With optB88-vdW//r²SCAN+rVV10, we obtain for methylsilane adsorbed on dimerized Si(100)-(2×1) surface saturated with one H atom per dimer atom (lateral cell area: 1.18 nm²) (remark: not checked against measurements) a molecular adsorption energy (negative if bound) of -0.33 eV. With HSE06-D3//r²SCAN+rVV10, we obtain for amorphous Al2O3 bearing 7.2 OH per nm², with adsorbed C2H2 (intact molecule, surface coverage 0.90 nm^-2) (remark: not checked against measurements; one small patch, and a learned potential made the glass; the surface is metastable, as it has a lower form; at best metastable, as a reacted form is lower in r2SCAN+rVV10) an adsorption energy (negative if bound) of -0.48 eV. With rev-vdW-DF2//r²SCAN+rVV10, we obtain for the reaction Al (second layer) + Si (top layer) → Al (top layer) + Si (second layer) (direct exchange between the top two layers; the two bonded atoms swap places directly, with no adatom or vacancy to help) on clean Si(001)-2×1, strained by +3.0% in its plane (2.51 nm² cell) (remark: not checked against measurements; a bare dimer is flat rather than buckled in some state; its electronic state is in doubt; on this stretched face a flat dimer may be lower) an activation barrier (from an intermediate) of 1.55 eV and a reverse barrier of 1.86 eV. Calculations on the reaction Ti-O + H2O → Ti-OH + H-O of one molecule with one Ti-O bond in amorphous SrTiO3 (at one 1.78 Å bond picked as typical, with the attacked Ti bonded to 4 O, and the leaving O to 1 Ti and 3 Sr at angles of 99°, 108° and 133° to the bond) with r²SCAN+rVV10 (remark: a learned potential made the glass; other bonds change too; the attacked bond doesn't fully break) yield a zero-point correction to the transition-state energy (relative to the free gas and the empty glass) of 0.04 eV and a zero-point correction to the reaction energy (from the free gas and the empty glass) of 0.08 eV. Calculations on the transition state for SiCl3(CH2CH2CH3) + Si(NH2)(OSiH3)3 → SiCl2(NH2)(CH2CH2CH3) + SiCl(OSiH3)3 in the gas phase (singlet path, step 2 of 2; second reactant: a molecular model of an amino group on oxide; surface modeled: silicon oxynitride) with ωB97X-D3(BJ) yield a magnitude of the imaginary frequency of 107 cm-1 and a total Hirshfeld charge on the first reactant's atoms of -0.01 e. Calculations on the aqueous oxidation of the Si-C bond of Si(OSiH3)3-CH3 (a cluster model of a low-k organosilicate) by H2O2 (3 further explicit waters, etchant at 1 mol/L, multistep oxidation) with PBE0-D3(BJ)/SMD//B3LYP-D4 (remark: this method missed its lab check) yield a Gibbs energy of the reactant complex relative to the separated reactants (25 °C) of 30.9 kJ/mol, a Gibbs energy of the intermediate relative to the separated reactants (adduct, 25 °C) of 107.3 kJ/mol, a Gibbs energy of the second transition state relative to the separated reactants (C-O forms, Si-C breaks and O-O breaks, 25 °C) of 164.5 kJ/mol and a Gibbs energy of the product complex relative to the separated reactants (25 °C) of -305.4 kJ/mol. Calculations on the aqueous conversion of [Ce(C2H5O7P2)(OH)(H2O)5]⁻ (square antiprismatic, doublet, ligand bound by 2 phosphoryl O, protonated at alcohol O and phosphoryl O) to [Ce(C2H5O7P2)(OH)(H2O)3]⁻ (octahedral, doublet, ligand bound by 2 phosphoryl O, protonated at alcohol O and phosphoryl O) (balanced by liquid water; ligand, in any protonation state: 1-hydroxyethane-1,1-diphosphonate) with r²SCAN-D4/SMD//B3LYP-D4 with no outer waters (remark: not checked against measurements; Ce's f orbital was held fixed, which can move it by several kJ/mol) yield a standard Gibbs energy change at 25 °C of -6.9 kJ/mol. With r2SCAN, we obtain for an O atom (neighbours Ga at 1.87 Å (which has 4 O), Ga at 1.89 Å (4 O), Ga at 2.04 Å (4 O); 2.21 Å from the defect) at an O vacancy holding two H (charge 0; as two H on metals; the missing O was bonded to 2 In and 2 Ga; nearest metals Ga at 1.8 Å, In at 2.1 Å, Ga at 2.4 Å, In at 2.5 Å and In at 3.6 Å) in a-InGaZnO4 (cooling rate 270 K/ps) (remark: not checked against measurements; a learned potential made the glass; with the core hole its sign may differ) an initial-state O 1s binding-energy shift (relative to its element's mean in the defect-free film) of 0.52 eV and an initial-state O 1s binding-energy shift (relative to the same atom without the defect) of 0.72 eV.